DFT results

At the HISS level, missing O atom with H added, near the boundary of amorphous ZrO2 on amorphous Al2O3 (at a depth of 0.1 Å in amorphous Al2O3 from interface 1) (remark: one site in one model; the defect moves or rebonds away from this site; a lower structure may be missing; the passivant doesn't stay bonded at the defect; includes a wider rearrangement of the stack; not checked against measurements) shows a dissociation energy for release of a free H atom, EF = E_VBM of a-ZrO2 of 5.71 eV and an energy required to remove the H atom to a free atom, with the Fermi level at midgap of amorphous ZrO2 of 2.79 eV.
At the HISS level, In on Si's site with added H near the interface of pseudomorphic Si0.75Ge0.25 on Si(001) (in the silicon, 3.4 Å away from interface 1) (remark: one site in one model; not checked against measurements) shows an Eb(H) at constant q = 0 (vs. free H atom, Eb > 0 means bound) of 2.41 eV, an E_bind(H) (relative to the isolated atom, εF at the VBM of Si0.75Ge0.25, positive if exothermic) of 2.33 eV, a H binding energy Eb (free-atom reference, positive if bound, EF at Si0.75Ge0.25 midgap) of 1.75 eV and a H binding energy Eb (free-atom reference, positive if bound, EF at the Si0.75Ge0.25 CBM) of 1.16 eV.
According to HISS, H-decorated P_Si near the (001) Si–HfSiO4 interface (3.2 Å inside the Si from interface 1, where its top (001) surface meets HfSiO4) (remark: one site in one model; not checked against measurements) has an Eb(H) at constant q = 0 (vs. free H atom, Eb > 0 means bound) of 2.34 eV and an E_bind (isolated H atom reference, EF = E_CBM(Si), > 0 if bound) of 2.33 eV.
At the HISS level, W on Ga's site with added H near the interface of amorphous Al2O3 on β-Ga2O3(-201) (7.0 Å into the β-Ga2O3 from interface 1) (remark: one site in one model; not checked against measurements) shows an Eb(H) at constant q = 0 (vs. free H atom, Eb > 0 means bound) of 0.87 eV and a binding energy (positive if bound) relative to a free H atom (Fermi level at the CBM of β-Ga2O3) of 0.87 eV.
At the HISS level, N substituting for O, with H added, near the a-SiO2/a-InGaZnO4 interface (at a depth of 1.3 Å in amorphous InGaZnO4 from interface 1) (remark: one site in one model; includes a wider rearrangement of the stack; the passivant doesn't stay bonded at the defect; an unsure charge correction; not checked against measurements) shows an Eb(H) at constant q = +3 (vs. free H atom, Eb > 0 means bound) of 3.65 eV.
At the HISS level, C on O's site with added H near the interface of amorphous Al2O3 on amorphous InGaZn4O7 (0.3 Å into the amorphous Al2O3 from interface 1) (remark: one site in one model; includes a wider rearrangement of the stack; not checked against measurements) shows an Eb(H) at constant q = +4 (vs. free H atom, Eb > 0 means bound) of 1.76 eV, an Eb(H) at constant q = +3 (vs. free H atom, Eb > 0 means bound) of 3.04 eV, an Eb(H) at constant q = +2 (vs. free H atom, Eb > 0 means bound) of 1.61 eV and a hydrogen binding energy (positive when bound, relative to the free atom) for EF at the bottom of the conduction band of amorphous InGaZn4O7 of 3.50 eV.
According to HISS, N on Si's site with added H near the interface of SiO2 on Si0.75Ge0.25(001) strained to Si (in the Si0.75Ge0.25, 3.8 Å away from interface 1) (remark: one site in one model; the passivant doesn't stay bonded at the defect; not checked against measurements) has an Eb(H) at constant q = 0 (vs. free H atom, Eb > 0 means bound) of 3.15 eV, an E_bind(H) (relative to the isolated atom, εF at the VBM of Si0.75Ge0.25, positive if exothermic) of 3.15 eV, a H binding energy Eb (free-atom reference, positive if bound, EF at Si0.75Ge0.25 midgap) of 3.15 eV and a H binding energy Eb (free-atom reference, positive if bound, EF at the Si0.75Ge0.25 CBM) of 2.69 eV.
At the HSE06 level, O on C's site with added H near the interface of nitrided SiO2 on the polar faces of 4H-SiC (nitrided SiO2/4H-SiC interface 1 (Si face, (0001)), 3.3 Å into the 4H-SiC) (remark: one site in one model; not checked against measurements) shows an Eb(H) at constant q = +2 (vs. free H atom, Eb > 0 means bound) of -0.71 eV, an Eb(H) at constant q = +1 (vs. free H atom, Eb > 0 means bound) of 2.34 eV, an Eb(H) at constant q = 0 (vs. free H atom, Eb > 0 means bound) of 1.77 eV, a H binding energy EB w.r.t. the free atom in the p-type limit (EF at the VBM of 4H-SiC, positive means bound) of 0.87 eV, a H binding energy Eb (free-atom reference, positive if bound, EF at 4H-SiC midgap) of 2.04 eV and an energy cost of removing the bound H as a free atom with EF at the conduction band edge of 4H-SiC of 1.91 eV.
At the HSE06 level, Si on Ga's site with added H near the interface of Si3N4 on the polar faces of GaN (5.9 Å into the GaN from interface 1, the Ga face, (0001), of GaN against Si3N4) (remark: one site in one model; the passivant doesn't stay bonded at the defect; not checked against measurements) shows an Eb(H) at constant q = +1 (vs. free H atom, Eb > 0 means bound) of -0.02 eV, an E_bind(H) (relative to the isolated atom, εF at the VBM of GaN, positive if exothermic) of 2.79 eV and a H binding energy Eb (free-atom reference, positive if bound, EF at GaN midgap) of 1.18 eV.
According to HISS, an O vacancy with added H near the interface of orthorhombic Hf0.5Zr0.5O2(100) on amorphous SiO2 (1.8 Å from interface 1, on the orthorhombic Hf0.5Zr0.5O2 side) (remark: one site in one model; the defect moves or rebonds away from this site; the passivant doesn't stay bonded at the defect; a nearby site is lower; a lower state of another sort isn't counted; includes a wider rearrangement of the stack; its depth differs with its charge; not checked against measurements) has a binding energy (positive if bound) relative to a free H atom (Fermi level at the VBM of orthorhombic Hf0.5Zr0.5O2) of 5.24 eV and a binding energy (positive if bound) relative to a free H atom (Fermi level at mid-gap of orthorhombic Hf0.5Zr0.5O2) of 2.02 eV.
At the HISS level, the oxygen-vacancy–hydrogen complex near the interface of SiO2-capped polar GaN (amorphous SiO2 on GaN(0001) (Ga face), interface no. 1, 1.2 Å from the interface into the SiO2) (remark: one site in one model; not checked against measurements) shows an Eb(H) at constant q = 0 (vs. free H atom, Eb > 0 means bound) of 2.53 eV.
At the r2SCAN level, Si on Ga's site with added H near the interface of pseudomorphic Al0.25Ga0.75N on GaN(0001) (3.6 Å inside GaN from interface 1, Al0.25Ga0.75N/GaN on the (0001) Ga face) (remark: one site in one model; not checked against measurements) shows a H binding energy Eb (free-atom reference, positive if bound, EF at the GaN CBM) of 0.92 eV.